DFT results

| Crystal | Symmetry | Case | Method | Remark | Result |
|---|---|---|---|---|---|
| HfVO4 | Pc | +1% equibiaxial strain in (001) | PET-OMat-S (machine-learned potential) | - | strain energy 2.380 meV/atom; mean in-plane stress (negative in compression) 3.481 GPa |
| Al2PAs | R3m | +3.6% shear strain between [0001] and [1-100] | MACE-MPA-0 (machine-learned potential) | - | strain energy 3.010 meV/atom; shear stress component 1.207 GPa |
| Hf2CN | R-3m | -1% equibiaxial strain in (0001) | PET-MAD-S 1.6 (machine-learned potential) | - | strain energy 3.496 meV/atom; mean in-plane stress (negative in compression) -4.705 GPa |
| PtNiGeSi | P2_1/m | +1.5% strain applied along the [010] axis | PET-MAD-S 1.6 (machine-learned potential) | - | strain energy 1.031 meV/atom; applied uniaxial stress (σ > 0 for tension) 1.520 GPa |
| HgZnSe2 | P3m1 | +1.6% biaxial (10-10) strain at constant perpendicular cell length | r2SCAN | - | strain energy 4.997 meV/atom; mean in-plane stress (negative in compression) 1.945 GPa |
| CuCo2InO4 | C2/m | +2% biaxial (001) strain at constant perpendicular cell length | PBEsol | doubtful | strain energy 9.294 meV/atom |
| GaAs | - | -2.4% equibiaxial strain in (001) | Tersoff (force field) | - | strain energy 11.58 meV/atom; mean in-plane stress (negative in compression) -3.539 GPa |
| Ga-I | - | -0.5% equibiaxial strain in (100) | SevenNet-0 (machine-learned potential) | doubtful: it relaxed to a cell whose proportions differ from the given one's by over 8% | strain energy 0.080 meV/atom; mean in-plane stress (negative in compression) -0.139 GPa |
| LiHfZr2 | Pmm2 | +0.75% strain applied along the [001] axis | MACE-MPA-0 (machine-learned potential) | - | strain energy 0.206 meV/atom; applied uniaxial stress (σ > 0 for tension) 0.407 GPa |
| NaLi2Bi3S6 | C2/m | +3% equibiaxial strain in (010) | r2SCAN | - | strain energy 10.50 meV/atom; mean in-plane stress (negative in compression) 2.389 GPa |
| Si3Ge3N8 | Pm | +0.75% biaxial strain in the (010) plane | PBEsol | doubtful | strain energy 1.596 meV/atom |
| Fe3CoPdNi | Cm | -1.2% strain applied along the [001] axis | SevenNet-l3i5 (machine-learned potential) | - | strain energy 0.542 meV/atom; applied uniaxial stress (σ > 0 for tension) -1.205 GPa |
| WSSe | - | sheet, -0.8% biaxial strain in its plane | CHGNet 0.3.0 (machine-learned potential) | - | strain energy 1.836 meV/atom; average in-plane stress σ2D (+ tensile, − compressive) -1.044 N/m |
| SrCu2O3 | Cmmm | -3% biaxial (001) strain at constant perpendicular cell length | SevenNet-l3i5 (machine-learned potential) | - | strain energy 31.18 meV/atom; mean in-plane stress (negative in compression) -13.19 GPa |
| Mg2Hg3Zn3S8 | P3m1 | +1% equibiaxial strain in (0001) | PBE | - | strain energy 1.245 meV/atom; mean in-plane stress (negative in compression) 0.931 GPa |
| IrSi2 | Fm-3m | -1.2% uniaxial strain along [001] | PET-OMAD-S (machine-learned potential) | - | strain energy 0.491 meV/atom; applied uniaxial stress (σ > 0 for tension) -0.948 GPa |
| α-Zn3V2O8 | - | +0.8% equibiaxial strain in (100) | SevenNet-0+D3(BJ) (machine-learned potential) | - | strain energy 0.845 meV/atom; mean in-plane stress (negative in compression) 1.482 GPa |
| Sn3Ge6Si | R3m | +1% equibiaxial strain in (0001) | MACE-MPA-0 (machine-learned potential) | - | strain energy 1.776 meV/atom; mean in-plane stress (negative in compression) 1.055 GPa |
| Zr2Ti2VN5 | R-3m | +1.6% biaxial (0001) strain at constant perpendicular cell length | SevenNet-0 (machine-learned potential) | - | strain energy 8.336 meV/atom; mean in-plane stress (negative in compression) 7.801 GPa |
| Nb2W2Mo | Cm | -3% equibiaxial strain in (001) | PET-OMat-S (machine-learned potential) | - | strain energy 28.19 meV/atom; mean in-plane stress (negative in compression) -9.264 GPa |
| Zn5S3SeTe | Imm2 | -1% equibiaxial strain in (001) | WC | - | strain energy 0.973 meV/atom; mean in-plane stress (negative in compression) -0.793 GPa |
| GeSc2Se4 | - | atomically thin sheet, biaxially strained in plane by -1.5% | r2SCAN+rVV10 | - | strain energy 4.301 meV/atom; average in-plane stress σ2D (+ tensile, − compressive) -2.501 N/m |
| InAl3As4 | Amm2 | -1.5% equibiaxial strain in (010) | r2SCAN | - | strain energy 4.983 meV/atom; mean in-plane stress (negative in compression) -2.237 GPa |
| Ba2ZrPbO6 | Fm-3m | +0.75% equibiaxial strain in (111) | PBEsol | - | strain energy 1.178 meV/atom; mean in-plane stress (negative in compression) 1.888 GPa |
| Ta3CN2 | Imm2 | [001]–[100] shear strain: +2.25% | PET-MAD-S 1.6 (machine-learned potential) | - | strain energy 3.447 meV/atom; shear stress component 4.102 GPa |
| InGaSe2 | P3m1 | +3% uniaxial strain along [11-20] | PET-MAD-S 1.6+D3(BJ) (machine-learned potential) | - | strain energy 4.794 meV/atom; applied uniaxial stress (σ > 0 for tension) 1.903 GPa |
| CuPt-type InAlP2 | - | +0.75% strain applied along the [11-20] axis | rev-vdW-DF2 | - | strain energy 0.404 meV/atom; applied uniaxial stress (σ > 0 for tension) 0.737 GPa |
| AlAs | - | -3% equibiaxial strain in (001) | LDA | - | strain energy 14.81 meV/atom; mean in-plane stress (negative in compression) -3.634 GPa |
| Cs2NiO2 | I4/mmm | -0.8% equibiaxial strain in (001) | SevenNet-l3i5+D3(BJ) (machine-learned potential) | - | strain energy 0.439 meV/atom; mean in-plane stress (negative in compression) -0.338 GPa |
| Ag2ZnPbS4 | I-42m | +2.4% biaxial (100) strain at constant perpendicular cell length | PBE | - | strain energy 8.955 meV/atom; mean in-plane stress (negative in compression) 2.414 GPa |
| CaZnO2 | P-4m2 | +1.5% biaxial strain in the (001) plane, other dimensions held | rigid-ion Morse (force field) | doubtful: it relaxed to a cell whose proportions differ from the given one's by over 8% | strain energy 6.789 meV/atom; mean in-plane stress (negative in compression) 5.504 GPa |
| Na2CaNI | P4/mmm | -1.5% strain applied along the [100] axis | PBE+D2 | - | strain energy 1.005 meV/atom; applied uniaxial stress (σ > 0 for tension) -0.951 GPa |